First-principles data

Cu(111) (bare) versus SiOCH, represented by methylated amorphous SiO2 with 2.8 Si–CH3 and 1.4 OH per nm², initial uptake of bis(ethylcyclopentadienyl)ruthenium after the inhibitor acetic acid (100 Pa; a layer with a one-molecule gap in each cell wherever it stays, which leaves SiOCH with none), precursor supplied at 10 Pa by transition-state theory on optB88-vdW//r²SCAN+rVV10 (no better than guessing on published processes) (remark: r2SCAN+rVV10 missed its lab check on sticking probabilities; first steps on ideal surfaces, not a film's selectivity; one patch of a glass that a learned potential made; the slab may have a lower form; this approach missed its lab check on selectivity; uptake on Cu(111) is rough; uptake on SiOCH may be too high) => log10(R_Cu(111)/R_SiOCH) for uptake at 250 °C 1.1, log10(R_Cu(111)/R_SiOCH) for uptake at 350 °C 0.3